Simulation summary

orthorhombic SeTe2Zn3 (Imm2), temperature: 900, bands: hse06, carriers: holes, doping: 19
functional: phonons at Γ and the response to a field (r²SCAN+rVV10)
static dielectric constant used in AMSET: 10.1
effective polar optical phonon energy ħω_po: 27 meV

tetragonal Ag2CdGeSe4 (I-4), temperature: 600, bands: hse06, carriers: electrons, doping: 19
functional: phonons at Γ and the response to a field (r²SCAN)
static dielectric constant used in AMSET: 11.5
effective polar optical phonon energy ħω_po: 20 meV

cubic TeZn (F-43m)
functional: phonons at Γ and the response to a field (r²SCAN+rVV10)
static dielectric constant used in AMSET: 10.3
effective polar optical phonon energy ħω_po: 26 meV

Cd4ZnSe5 (I-4), temperature: 900, bands: hse06, carriers: electrons, doping: 19
functional: phonons at Γ and the response to a field (r²SCAN+rVV10)
static dielectric constant used in AMSET: 9.8
effective polar optical phonon energy ħω_po: 26 meV

MgZnS2 (Pna21), temperature: 900, bands: hse06, carriers: electrons, doping: 19
functional: phonons at Γ and the response to a field (r²SCAN)
static dielectric constant used in AMSET: 7.4
effective polar optical phonon energy ħω_po: 47 meV

tetragonal P2Sr3 (I-42d)
functional: phonons at Γ and the response to a field (r²SCAN)
static dielectric constant used in AMSET: 18.1
effective polar optical phonon energy ħω_po: 28 meV

orthorhombic Ac3InS6 (Cmc21)
functional: phonons at Γ and the response to a field (r²SCAN+rVV10)
static dielectric constant used in AMSET: 11.9
effective polar optical phonon energy ħω_po: 33 meV

tetragonal BaBi2OSr3 (I4mm)
functional: phonons at Γ and the response to a field (r²SCAN+rVV10)
static dielectric constant used in AMSET: 17.7
effective polar optical phonon energy ħω_po: 21 meV

tetragonal ordered InAs0.5P0.5 (I-42d), temperature: 600, carriers: holes, doping: 19
functional: phonons at Γ and the response to a field (r²SCAN+rVV10)
static dielectric constant used in AMSET: 13.9
effective polar optical phonon energy ħω_po: 35 meV

rhombohedral ordered BiSbTe1.5Se1.5 (R3m)
functional: phonons at Γ and the response to a field (r²SCAN+rVV10)
static dielectric constant used in AMSET: 80.0
effective polar optical phonon energy ħω_po: 19 meV

Cu2HgSiTe2S2 (C2)
functional: phonons at Γ and the response to a field (r²SCAN)
static dielectric constant used in AMSET: 15.4
effective polar optical phonon energy ħω_po: 16 meV

defect chalcopyrite CdGa2S4 (I-4)
functional: phonons at Γ and the response to a field (r²SCAN)
static dielectric constant used in AMSET: 8.7
effective polar optical phonon energy ħω_po: 34 meV

Cu2MgSiTeSe3 (Cm)
functional: phonons at Γ and the response to a field (r²SCAN)
static dielectric constant used in AMSET: 9.8
effective polar optical phonon energy ħω_po: 34 meV

Na2ZnSe2 (Ibam)
functional: phonons at Γ and the response to a field (r²SCAN+rVV10)
static dielectric constant used in AMSET: 10.2
effective polar optical phonon energy ħω_po: 27 meV

orthorhombic AgGaSeTe (I212121)
functional: phonons at Γ and the response to a field (r²SCAN+rVV10)
static dielectric constant used in AMSET: 11.4
effective polar optical phonon energy ħω_po: 22 meV

Zn2Ge2SbAs3 (C2)
functional: phonons at Γ and the response to a field (r²SCAN)
static dielectric constant used in AMSET: 16.8
effective polar optical phonon energy ħω_po: 30 meV